First-principles data

r²SCAN predicts that Nd2MgTi4O12 (Pm) has an optical permittivity ε_opt of 5.17, a minimum optical phonon frequency at q = 0 of 109 1/cm, a highest Γ-point phonon frequency including LO–TO splitting of 870 1/cm and an average frequency ω_avg of the polar lattice vibrations of 185 1/cm.

r²SCAN gives KSn2SbTe4 (R-3m) an optical permittivity ε_opt of 22.57.